First-principles data

| Compound | Space group | Case | Functional | Remark | E_form [eV] |
|---|---|---|---|---|---|
| TiWHf2C4 | C2/m | V(W)⁰, 32-atom cell, from the pure elements | DFT (r2SCAN) | doubtful: it includes the strain energy of another functional's geometry | 5.52 |
| LaScH4 | R-3m | neutral H vacancy (4-fold site), 24-atom cell, from the pure elements | PET-OMat-S (machine-learned potential) | - | 1.22 |
| NbHfS4 | P-3m1 | V(S)⁰ (next to 3 Hf), 24-atom cell, from the pure elements | PBE+D3(BJ) | - | 3.98 |
| SnSi2Ge3 | P3m1 | O(i)⁰, 24-atom cell, from the pure elements | DFT (r2SCAN) | - | -2.35 |
| B2 RuTi | Pm-3m | V(Ti)⁰, 32-atom cell, Ru-rich | revTPSS | doubtful: it includes the strain energy of another functional's geometry | 3.03 |
| WTiCP | P-6m2 | V(C)⁰, 32-atom cell, from the pure elements | DFT (PBEsol) | doubtful: it includes the strain energy of another functional's geometry | 1.37 |
| MgNaBO3 | C2/c | V(O)⁰ (5-fold site), 36-atom cell, from the pure elements | DFT (PBEsol) | - | 6.44 |
| Hf3Si3N8 | R3 | Cu(i)⁰, 28-atom cell, from the pure elements | DFT (PBEsol) | - | 3.34 |